2H-moly disulfide [P63/mmc], C-for-S substitution adjacent to a Cl-for-S substitution (CS–ClS), 2H polytype, experimental lattice constants, charge state +1
functional: r²SCAN
remark: such values missed their lab check, which had only other elements
initial-state Mo 3d core-level shift (CLS) in binding energy vs. pristine bulk, mean over 3 atoms 1.8 Å from the defect centre: 0.38 eV
initial-state S 2p core-level shift (CLS) in binding energy vs. pristine bulk, mean over 5 atoms 3.4 Å from the defect centre: 0.30 eV
initial-state S 2p core-level shift (CLS) in binding energy vs. pristine bulk, mean over 6 atoms 3.7 Å from the defect centre: 0.34 eV